DFT results

compound & space group & functional & hole eff. mass (directional harmonic avg.) [m_e] & VRH shear modulus G [GPa] & Young's modulus (Voigt–Reuss–Hill average) [GPa] & largest normal-mode wavenumber at the simulation cell's Brillouin-zone center [cm⁻¹] & Ba3SSe2–Sr3SSe2 mixing energy (P-3m1 endmembers as reference) [meV per atom] & Poisson's ratio (Voigt–Reuss–Hill average) \\
\hline
Ba5SrS2Se4 & No. 12 & DFT (PBEsol) & 0.527 & 24.56 & 61.86 & 208.8 & 6.579 & 0.259 \\